Computed values

Tersoff (force field) run on hexagonal-diamond Ge, started as lonsdaleite finished: total energy with respect to the diamond structure = 0.000 meV atom⁻¹
RPA@r2SCAN run on lonsdaleite (C) [P63/mmc], started as lonsdaleite finished: total energy with respect to the diamond structure = 30.91 meV atom⁻¹